Calculated properties

Task: estimate the PBEsol result for Al2RuCo in P4/mmm, tetragonal.
Answer: density of electronic states g(E) within roughly 0.2 eV on either side of the Fermi level 0.567 states/eV per atom and Fermi velocity averaged over the Fermi surface 3.856 10⁵ m/s

Q: What does WC give for the (001) face of B1 KCl (6.2 Å thin film)?
A: The calculated energy gap is 5.2 eV.
In the lab, bulk KCl (NaCl type, Fm-3m) shows a band gap of 8.5 eV.

Task: estimate the PBE result for substitutional O on the Br site (O_Br) in Na2BrF in P4/mmm, tetragonal (1 of 8 replaced).
Answer: length of lattice vector a 3.871 Å, unit-cell parameter c 5.416 Å, doped-site bond distance d_avg, averaged over the 6 nearest neighbours 2.484 Å and change in cell volume per atom -4.506 %

Task: estimate the PBE result for the (0001) face of trigonal Te in P3_121, trigonal (11.9 Å thin film).
Answer: surface energy per unit area 0.3 J/m2